Computed values

[PBEsol] Ti4SiC2Sb (No. 187): bulk modulus B_0 = 162 GPa
[r2SCAN] Nb-Al-Pt compound Nb2Al3Pt3 (No. 59): bulk modulus B_0 = 186 GPa
[PBEsol] InSiCN (No. 156): bulk modulus B_0 = 172 GPa
[PET-MAD-S 1.6 (machine-learned potential)] HfZr7C4N (R3m): bulk modulus B_0 = 135 GPa
[PBEsol] Ba-Bi compound BaBi2 (No. 141): bulk modulus B_0 = 41 GPa
[revPBE0] calcium magnesium mercury oxide CaMg2Hg3O6 (No. 12): bulk modulus B_0 = 85 GPa
[PET-OMat-S (machine-learned potential)] barium tin sulfide Ba5SnS6 (No. 12): bulk modulus B_0 = 41 GPa
[PET-OMat-S (machine-learned potential)] Mn8Be6Si6O24SeS (No. 195) (remark: not the ground state): bulk modulus B_0 = 111 GPa
[PBEsol] sodium lithium lead sulfide NaLiPb2S3 (No. 8): bulk modulus B_0 = 23 GPa
[PBEsol] indium gallium phosphide In3Ga2P5 (No. 119): bulk modulus B_0 = 73 GPa
[PBEsol] Zr5Ni2 (C2/c): bulk modulus B_0 = 109 GPa
[PET-OMat-S (machine-learned potential)] Al4Co4Rh2Ru2Ti3Ta (No. 42): bulk modulus B_0 = 192 GPa
[r2SCAN] BaMo3Te3 (P63/m): bulk modulus B_0 = 51 GPa
[PET-MAD-S 1.6+D3(BJ) (machine-learned potential)] ScAsS3 (No. 11): bulk modulus B_0 = 34 GPa
[PBEsol] K2Cs2TeSe (No. 74): bulk modulus B_0 = 15 GPa
[PBEsol] Zn2PAt (No. 122): bulk modulus B_0 = 46 GPa
[PET-OMAD-S+D3(BJ) (machine-learned potential)] Li2PdI6 (P-31m): bulk modulus B_0 = 21 GPa
[PET-MAD-S 1.6+D3(BJ) (machine-learned potential)] GaInSeTe (No. 186): bulk modulus B_0 = 27 GPa
[PET-OMAD-S (machine-learned potential)] Au-Cu-Sn compound Au2CuSn4 (No. 12): bulk modulus B_0 = 72 GPa
[PBEsol] BaCu2Ga5 (Immm): bulk modulus B_0 = 69 GPa
[PET-OMAD-S (machine-learned potential)] V-Ir-Zn compound VIr2Zn (No. 123): bulk modulus B_0 = 238 GPa
[PET-MAD-S 1.6 (machine-learned potential)] Ca-Ti-Ir compound CaTi2Ir3 (No. 123): bulk modulus B_0 = 147 GPa
[PBEsol] Ru-Co-Ni compound RuCoNi2 (No. 166): bulk modulus B_0 = 253 GPa
[PBEsol] hafnium titanium telluride HfTiTe4 (No. 74): bulk modulus B_0 = 39 GPa
[PET-OMat-S (machine-learned potential)] Ni2Nb2GeSi (No. 26): bulk modulus B_0 = 194 GPa
[MACE-MPA-0 (machine-learned potential)] ZnCd5S5Te (No. 8): bulk modulus B_0 = 47 GPa
[PBEsol] In5AsSb4 (No. 44): bulk modulus B_0 = 45 GPa
[PBEsol] MgPbSSe (P-6m2): bulk modulus B_0 = 61 GPa
[SevenNet-l3i5 (machine-learned potential)] yttrium indium iridium oxide Y3InIr4O14 (No. 166): bulk modulus B_0 = 191 GPa
[PBEsol] Zn5Se2Te3 (Imm2): bulk modulus B_0 = 55 GPa
[PBEsol] Ga5AlAs4Sb2 (Pmm2): bulk modulus B_0 = 63 GPa
[MACE-MPA-0 (machine-learned potential)] Pd2NiCo3FeMn (No. 12): bulk modulus B_0 = 169 GPa